[r2SCAN meta-GGA] Mn2Pd8S (space group P4/mmm): imaginary part of the dielectric constant due to interband transitions at 3 eV = 12, imaginary part of the dielectric constant due to interband transitions at 5 eV = 5.6
[r2SCAN meta-GGA] SmIrGe2 (space group Immm): imaginary part of the dielectric constant due to interband transitions at 3 eV = 14, imaginary part of the dielectric constant due to interband transitions at 5 eV = 11